DFT results

Crystal, Symmetry, Method, E_form [eV/atom]
G-phase Fe6Ni16Si7, -, r²SCAN, -0.37
trigonal Ca3Sn2GeTe6, P-3m1, HSE06+D3, -1.01
Sr3Y8CrF32, Pm, r2SCAN0, -4.40
tetragonal LiAlC, P4/nmm, r²SCAN, -0.18
monoclinic Sr7Nb2O12, P2/c, MS2, -2.92
(NO2)PF6, Cmmm, HSE06+D3, -1.89
cubic Th3NpO8, I-43m, r²SCAN, -4.06
Bi3O4Cl, I23, r²SCAN, -1.30
orthorhombic Ba2IrO5, Pnma, r²SCAN, -2.07
tetragonal NaHf8BeTe4, I-4, r2SCAN+rVV10, -0.40
tetragonal CsRbBa2Zr2Nb2O12, P-4m2, r²SCAN, -3.12
CaPb2O2Br2, Pnma, r2SCAN+rVV10, -1.72
Ti5Nb3SnO, C2221, GGA-PBEsol, -0.65
monoclinic ScHf9N12, P2/m, r²SCAN, -1.92
GaSiO3, P-31m, r²SCAN, -2.46
trigonal Mg7Ga8GeSe12S8, P3m1, HSE06+D3, -1.05